DFT results

1. Al3Sc (Pm-3m), L12 structure, in biaxial tension in (111), equal strains in the plane, free along its normal: r²SCAN (remark: past the first instability in r2SCAN) lowest phonon frequency (over a small supercell's wavevectors without the translations, negative if imaginary, at 12% biaxial strain) -2.01 THz, lowest phonon frequency (over a small supercell's wavevectors without the translations, negative if imaginary, at 14% biaxial strain) -2.97 THz
2. bixbyite In2O3, defect pair of a N substitutional on O and a Zn substitutional on In, charge +2, spin 1, on the In site with 6 O at a mean 2.19 Å, about C1 symmetry, nucleus: In with 5 O at 2.10 to 2.17 Å, 2.64 Å from the atom with the most spin: HSE06 quadrupole coupling eQVzz/h of ¹¹⁵In 222 MHz, field-gradient asymmetry η 0.28, net spin on the atom (in its Voronoi cell) 0.016 electrons, net p spin on the atom (in its PAW sphere) 0.004 electrons, net d spin on the atom (in its PAW sphere) 0.007 electrons
3. TiO2-terminated tetragonal SrTiO3 (001), bare before modification, with 0.8 O/nm² substituted by 2 F each, reaction O(surface) + 2 HF(g) → 2 F(surface) + H2O(g), 1.21 nm² surface cell: RPBE//r2SCAN+rVV10 (remark: not checked against measurements) mean reaction energy (from zero up to this coverage) -2.17 eV
4. clean, 2×1-reconstructed (001) face of silicon, band of the symmetric Ge-H stretch of GeH2 bonded to two Ge (one mode per cell) at the reacting site after the step Ge2H6(g) → Ge2H5* + H* (at the two atoms of one dimer (bare Ge and bare Ge)), cell area 2.4 nm²: r2SCAN+rVV10 (remark: not checked against measurements; the product may have lower forms) infrared intensity (per cell, field normal to the surface) 18 km/mol
5. non-crystalline HfO2 layer over a non-crystalline InGa3Zn2O8 underlayer, O atom (bonded to 1 H at 0.96 Å, 1 Zn at 1.99 Å, 1 In at 2.17 Å and 1 Hf at 2.36 Å; bonded to the added H; 0.1 Å into the amorphous InGa3Zn2O8 from the interface) at a Ga vacancy with added 2 H (charge +2; spin moment 1 μB; 2.3 Å into the amorphous InGa3Zn2O8 from the interface) in a stack: PBEsol ΔSCF on HSE06 geometries (remark: atoms' shifts narrowly missed their lab check; one small model of the interface; the mean of any spin-split line; includes a wider rearrangement of the stack; an unsure alignment; atoms move off their sites; the passivant doesn't stay bonded at the defect) core-level O 1s binding-energy shift (relative to the same atom without the defect) 2.18 eV
6. monoclinic HfO2(-111) fluorinated to 18.3 F atoms/nm², surface Hf atom (bonded to 3 O and 4 F, and to F of the adsorbate; 2.1 Å below the adsorbate-free surface's top heavy atom) beside intact adsorbed ClF3, adsorbate coverage of 0.76 per nm²: PBEsol ΔSCF on r2SCAN+rVV10 geometries (remark: its lab check passed, but had no case like this; the surface is metastable, as it has a lower form; partly dissociated, with a bond stretched by over 18%; its calibration, in a metal, may not carry over; a bond of the surface opens; less sure for a transition metal in a compound) core-level Hf 4f7/2 binding energy (from the vacuum level of the adsorbate-free surface, calibrated to one measured line) 24.26 eV
7. 2H-CdSe (P6₃mc) doped with Ga at 6.25% of the Cd sites (1.1×10²¹ Ga per cm³), periodic doping, neutral charge state, lattice vectors held at pristine r2SCAN+rVV10 values, SOC off: HSE06 on r2SCAN geometries (remark: not checked against measurements) spectral weight kept by the unfolded band (at the Fermi surface) 52 %, share of the band on Ga (at the Fermi surface) 25 %, share of the band on the replaced atom before doping (at the Fermi surface) 2.8 %
8. clean β-Ga2O3(010), ordered monolayer of the phosphonic acid C10H6F17O3P (R-PO(OH)2 → RPO3H* + H*, R = 1H,1H,2H,2H-perfluorodecyl, H* on a surface anion), molecular coverage 2.91 nm⁻², 2 per periodic cell: optB88-vdW on rev-vdW-DF2 geometries (remark: this kind of calculation missed its lab check; such changes were mostly too negative; protons moved, so the layer isn't quite the equation's product; includes a rearrangement of the surface) change in work function on coating (the step in the vacuum level, with no band bending) 0.64 eV
9. NiSi2, open ledge with line direction [11-2] on the (111)-oriented surface, Fm-3m fluorite type, unreconstructed surface, step height of one layer: PBEsol (remark: not checked against measurements; not resolved from the numerical error) step-step repulsion coefficient A (in an energy per length of A/w² for terraces of width w) 8 meV Å
10. gallium zinc oxide (amorphous, 1 Ga per 5 Zn), H atom (neighbours Zn at 1.73 Å (which has 3 O), Zn at 1.74 Å (3 O); nearest O at 2.90 and 2.95 Å) at an O vacancy holding two H (charge +2; as one H on metal and a hydroxyl; the missing O was bonded to 4 Zn; nearest metals Zn at 1.9 Å, Zn at 2.0 Å, Zn at 2.4 Å, Zn at 2.7 Å and Zn at 3.5 Å): LAK on r2SCAN geometries (remark: such values missed their lab check, which had only other elements; a learned potential made the glass) quadrupole coupling C_Q of ²H 0.040 MHz, field-gradient asymmetry η 0.77
11. the reaction TaF5* + Al* → TaF4* + AlF* on Al-terminated Al3Ta(110) precovered with 17.2 Al per nm², 1.4 nm² cell: optB88-vdW//rev-vdW-DF2 (remark: the same calculation in rev-vdW-DF2 missed its lab check on clean surfaces' barriers; the barrier may be too low, as DFT didn't follow the whole path; a lower minimum lies just before the saddle; DFT didn't follow the whole path) activation barrier from the separately adsorbed reactants 0.30 eV
12. [Sn(C6H4O2)(OH)]⁻(aq), distorted trigonal pyramidal, singlet, ligand bound by 2 phenolic O; ligand, in any protonation state: catecholate: ωB97M-V/SMD//B3LYP-D4 with no outer waters HOMO energy -7.367 eV, LUMO energy (may be a diffuse state) 0.978 eV, continuum solvation energy -248.2 kJ/mol, dipole moment (about the center of mass) 4.94 D